Computed values

| formula | symmetry | system | functional | remark | result |
|---|---|---|---|---|---|
| gaseous SiF3(Me-amd) | - | name: (N,N'-dimethylacetamidinato)trifluorosilane | binary-encounter-Bethe (BEB) theory on Hartree-Fock orbitals with an ωB97M-V threshold | not checked against measurements | electron-impact ionization rate coefficient (Maxwellian electrons, kT = 2 eV) 2.5e-16 m³/s; electron-impact ionization rate coefficient (Maxwellian electrons, kT = 3 eV) 2e-15 m³/s; electron-impact ionization rate coefficient (Maxwellian electrons, kT = 5 eV) 1.4e-14 m³/s; electron-impact ionization rate coefficient (Maxwellian electrons, kT = 10 eV) 9e-14 m³/s |
| O-site N dopant in amorphous InGaZnO (In/Ga/Zn = 5/1/3) | - | at an O site originally bonded to Ga at 1.79 Å, Zn at 1.88 Å, In at 2.10 Å, Fermi level at the conduction band minimum, against ½N2 and ½O2 | DD-PBE0 | a learned potential made the glass; not checked against measurements, and a related check on crystals missed; a single hole may be bound too weakly; one site in one model | formation energy (charge 0) 4.76 eV |
| densified amorphous SiO2 | - | reaction Si-O + HF → Si-F + H-O of one molecule with one Si-O bond, at one 1.63 Å bond picked as typical, with the attacked Si bonded to 4 O, and the leaving O to 2 Si at an angle of 148° to the bond | r2SCAN+rVV10 | this method missed its lab check on reaction energies; the glass is a bond-switching model | free energy of reaction (each gas at 1 bar, 25 °C) 0.80 eV; free energy of reaction (each gas at 1 bar, 400 °C) 1.37 eV; free energy of reaction (each gas at 1 bar, 900 °C) 2.11 eV |
| N on O's site in amorphous Ga2O3 | - | at an O site originally bonded to Ga at 1.83 Å, Ga at 1.91 Å, Ga at 1.92 Å | HSE06 (relaxed in HSE06) | a learned potential made the glass; not checked against measurements, and a related check on crystals missed; one site in one model | reaction energy of filling the O vacancy (negative if favourable) (from ½N2, charge 0 when empty and -1 when filled, Fermi level at the conduction band minimum) -1.12 eV; reaction energy of filling the O vacancy (negative if favourable) (from ½N2, charge +2 when empty and -1 when filled, Fermi level at the conduction band minimum) -2.53 eV |
| gas-phase dissociation BH(NMe3) → B(NMe3) + H | - | - | B2GP-PLYP-D3(BJ)//ωB97X-D3(BJ) | not checked against measurements; a ground state's spin is unsure | bond dissociation energy at 0 K 3.56 eV |
| two-atom system of uncharged Mn and Pt in free space | - | lowest electronic state found, head-on collision, by centre-of-mass energy | scalar-relativistic PBE0 | not checked against measurements | distance of closest approach (at 300 eV) 0.859 Å; distance of closest approach (at 1000 eV) 0.646 Å; distance of closest approach (at 3000 eV) 0.4673 Å |
| gaseous IrCl2(NH2) | - | name: amidodichloroiridium | ωB97X-D3(BJ) | - | zero-point energy 0.794 eV; lowest harmonic wavenumber 109 cm-1; highest harmonic wavenumber 3624 cm-1 |
| MoSi₂(101̄1) surface reaction MoI₂* → MoI* + I* (hexagonal crystal structure, Si-terminated slab) | - | - | harmonic transition-state theory on optB88-vdW//rev-vdW-DF2 | the same calculation in rev-vdW-DF2 missed its lab check on barriers; the surface itself rearranges | log10 of the forward rate constant in s⁻¹ (200 °C) 9.6; log10 of the forward rate constant in s⁻¹ (300 °C) 10.0; log10 of the forward rate constant in s⁻¹ (400 °C) 10.4; log10 of the backward rate constant in s⁻¹ (300 °C, per site at unit coverages) 8.1 |
| gas-phase reaction e + SeH(NH₂) → NH₂⁺ + SeH + 2e | - | - | PBE0-D3(BJ)//ωB97X-D3(BJ) | not checked against measurements | thermochemical threshold energy at 0 K 13.42 eV |
| Pt | - | Nb(Pt) defect | RPBE | the same calculation in PBEsol missed its lab check | relaxation volume 1.3 Å³; slope of the formation energy with tensile biaxial strain in the (111) plane -14 meV/%; slope of the formation energy with tensile strain under uniaxial stress along [100] -3 meV/% |
| amorphous phase of In-Ga-Zn-O with 1:3:2 cation stoichiometry | - | O atom (bonded to 1 In, 1 Ga and 1 Zn; 3.62 Å from the defect) at an O vacancy holding one H (charge -1; as H on metal; the missing O was bonded to 3 Ga and 1 Zn; nearest metals Ga at 2.0 Å, Ga at 2.2 Å, Ga at 2.4 Å, Zn at 2.4 Å and Ga at 3.0 Å) | HSE06 on r2SCAN geometries | such values missed their lab check; a learned potential made the glass; it may ionize in a larger cell; metals trap two of the electrons, and in HSE06 such forms are almost never as stable as charge +1; includes a lasting rearrangement of the glass | quadrupole coupling C_Q of ¹⁷O 5.28 MHz |
| amorphous In-Zn oxide (In:Zn = 1:1) | - | Zn atom (bonded to 4 O at 1.97 to 2.05 Å), defect-free, quenched sample 1 | HSE06 on r2SCAN geometries | such values missed their lab check; a learned potential made the glass | quadrupole coupling C_Q of ⁶⁷Zn 29.9 MHz |
| fcc Cu(111) / 4 atomic planes of CsCl-type RuAl(110) / fcc Cu(111) junction | - | listed from the bottom up, matched at 18:8:18 surface cells, strained by up to 1.6%, close-packed rows parallel, the two leads aligned | r2SCAN + Landauer transport | this method missed its lab check on sharp joins of pure metals; an idealized interface; it has moments that may be an artifact | specific resistance of one spin channel alone (spin up) 3.84 fΩ m²; specific resistance of one spin channel alone (spin down) 3.84 fΩ m² |
| Co substituting for Al at the coincidence interface of Al3Sc(111) with O-terminated α-quartz SiO2(0001) | - | substituting on the most open Al site, one solute atom per 0.87 nm², matched at 3:4 surface cells, rotated by 30°, SiO2 strained by 1.7% and 1.7% | r²SCAN | not checked against measurements; an idealized interface, with no sites tried inside the SiO2; the partner has distorted; a lower structure may exist | segregation energy from a substitutional site in bulk Al3Sc (negative if bound) 0.42 eV |
| an isolated pair of neutral Co and Zn atoms | - | lowest electronic state found, head-on collision, by centre-of-mass energy | scalar-relativistic ωB97M-V | not checked against measurements | distance of closest approach (at 1 eV) 1.965 Å; distance of closest approach (at 3 eV) 1.758 Å; distance of closest approach (at 10 eV) 1.495 Å; distance of closest approach (at 30 eV) 1.241 Å; distance of closest approach (at 100 eV) 0.977 Å; distance of closest approach (at 300 eV) 0.753 Å |
| one K atom on a free-standing octahedral (1T) PtSe₂ monolayer missing one Se atom from the upper face and a nearest Se atom from the lower face | - | at the transition state for passing through | r2SCAN+rVV10 | - | distance from the sheet's mid-plane 0.29 Å; Bader charge of K 0.76 e; Hirshfeld moment of K 0.02 μB; net spin moment 1 μB; shortest K-Pt distance 2.82 Å; shortest K-Se distance 3.15 Å |
| slab model of the orthorhombic Pca21 HfO₂ (001) surface (free-standing, 6 cation layers) | - | polar axis c, 1×2 cell, with 3 × (OH⁻ added on the positive face and H⁺ added on the negative face) per 52 Å² cell | r2SCAN+rVV10 | the same calculation in HSE06 missed its lab check; sensitive to the arrangement of H; the k-mesh can miss a band edge | ionisation energy (from the bulk band edge, polarization's positive face) 7.45 eV; ionisation energy (from the bulk band edge, polarization's negative face) 6.72 eV |
| dissociation step *CH₂C(CH)O → *CHCO + *CH₂ on the (111) facet of Cu | - | - | r2SCAN+rVV10//rev-vdW-DF2 | not checked against measurements | reaction energy (each species adsorbed separately) 0.57 eV |
| gamma-InSe | R3m | interstitial As, with the pure elements as reservoirs | rev-vdW-DF2 with HSE06 band edges | a lower state may be missing; not checked against measurements | formation energy with Fermi level in mid gap 1.94 eV; most stable charge with Fermi level in mid gap 0.00 e |
| cubic SiC | F4̄3m, cubic | 90° Shockley partial, Burgers vector 1/6⟨112⟩, line along ⟨110⟩, glide plane (111), core structure: glide set, with the single-period reconstruction, dipole array with cores 15 Å apart | dielectric-dependent r2SCAN hybrid on r2SCAN geometries | the same calculation in r2SCAN missed its lab check | core energy above that of the lowest structure in r2SCAN (mean of the C and Si cores) 0.084 eV/Å |
| amorphous In-Zn oxide (In:Zn = 2:1) | - | O atom (bonded to 3 In and 1 Zn at 2.03 to 2.24 Å), defect-free, quenched sample 2 | LAK on r2SCAN geometries | such values missed their lab check; a learned potential made the glass | quadrupole coupling C_Q of ¹⁷O -1.78 MHz |
| InAs | - | N(As) defect | DD-RSH-CAM | - | distance from the N atom to its nearest neighbour, In (charge 0) 2.27 Å; displacement of the N atom from the lattice site (charge 0) 0.01 Å |
| perovskite phase of CaHfO₃ | - | (111) film at +2% biaxial strain, space group P21/c | r2SCAN+rVV10 | not checked against measurements | strain energy relative to the stress-free cell 36.3 meV per formula unit; mean in-plane stress (positive if tensile) 4.6 GPa |
| amorphous In-Ga-Zn oxide (In:Ga:Zn = 2:2:1) | - | Zn atom (bonded to 5 O at 2.02 to 2.47 Å), defect-free, quenched sample 4 | LAK on r2SCAN geometries | such values missed their lab check; a learned potential made the glass | quadrupole coupling C_Q of ⁶⁷Zn 5.8 MHz |
| 8-formula-unit perovskite SrTiO₃ cell containing 1 Y and 1 Nb in place of Ti atoms | - | lowest arrangement found, stress-free, space group P1, pseudocubic axes a ≤ b ≤ c | GGA-PBEsol | the same calculation in r2SCAN+rVV10 missed its lab check; the cell is polar, so this may be a frozen ferroelectric's response; omits the quantum motion that keeps real SrTiO3 non-polar | soft-mode frequency along a 204 cm-1; soft-mode frequency along b 220 cm-1; soft-mode frequency along c 154 cm-1; soft-mode share of the ionic permittivity along a 0.18; soft-mode share of the ionic permittivity along b 0.18; soft-mode share of the ionic permittivity along c 0.17 |
| the aqueous equilibrium [Sn(H2O)6]⁴⁺ ⇌ [Sn(OH)(H2O)5]³⁺ + H⁺ | - | - | r2SCAN-D4/SMD//B3LYP-D4 with no outer waters and a literature proton hydration energy | the same calculation in ωB97M-V/SMD missed its lab check; the method's mean absolute error on like measurements is 4.0 log units | pKa at 25 °C -17.0 |
| restructured amorphous Si₃N₄ surface bearing NH₂ and NH following uptake of 5.2 HF per nm² | - | 1.16 nm² cell | r2SCAN+rVV10 | a rebuilt layer, which a real surface needn't reach; one patch of a glass that a learned potential made | shift of the vacuum level from the unmodified surface (against the potential deep in the slab) 0.23 eV |
| one He atom on free-standing monolayer h-BN with a four-atom hole (one N and its three neighbours) whose 6 rim atoms are replaced by O | - | - | rev-vdW-DF2 on r2SCAN+rVV10 geometries | r2SCAN+rVV10 missed its lab check on the few such cases measured; partly strain, at r2SCAN+rVV10's lattice constant | energy relative to the free gas (at the transition state for passing through) 0.133 eV; barrier to pass through the sheet from its physisorption well 0.158 eV |
| missing N atom near the interface of an Al₂O₃ film on GaN(0001) | - | 6.2 Å into the GaN from interface 2, the N face, (000-1), of GaN against Al2O3, at a site bonded to 4 Ga, Fermi level at the VBM of GaN, against N2 molecules | r²SCAN | one site in one model; not checked against measurements | formation energy (charge +3) 2.19 eV; formation energy (charge +2) 2.04 eV; formation energy (charge +1) 1.88 eV; formation energy (charge 0) 4.22 eV; formation energy (charge -1) 6.74 eV |
| Ni | - | Sn(Ni) defect | GGA-PBEsol | - | local moment on the solute 0.0 μB; change in the total moment from the defect -3.0 μB |
| Si(100)-(2×1) passivated with one H per dimer atom (two per dimer) | - | etch step (*Ge)2(*GeH)SiF + HF(g) → (*Ge)(*GeH)SiF2 + *GeH (HF breaking the Si-Ge back bond; Ge in place of three of the site's Si neighbours), 1.18 nm² cell | transition-state theory on HSE06-D3(BJ)//r2SCAN+rVV10 | r2SCAN+rVV10 missed its lab check on barriers | log10 of the rate of crossing the barrier in s⁻¹ (from the gas at 1 Torr, per free site, 25 °C) -18.1; log10 of the rate of crossing the barrier in s⁻¹ (from the gas at 1 Torr, per free site, 250 °C) -9.1; log10 of the rate of crossing the barrier in s⁻¹ (from the gas at 1 Torr, per free site, 600 °C) -4.2; log10 of the rate constant of crossing the barrier in s⁻¹ (from the adsorbed state, 25 °C) -13.4; log10 of the rate constant of crossing the barrier in s⁻¹ (from the adsorbed state, 250 °C) -2.4; log10 of the rate constant of crossing the barrier in s⁻¹ (from the adsorbed state, 600 °C) 3.4 |
| Ga_W in free-standing monolayer 2H-WS₂ | - | - | dielectric-dependent range-separated hybrid r2SCAN | such values missed their lab check | transition level above valence band (-1/-2) 2.58 eV; transition level below conduction band (-1/-2) 0.34 eV; transition level relative to the vacuum level (-1/-2) -3.85 eV |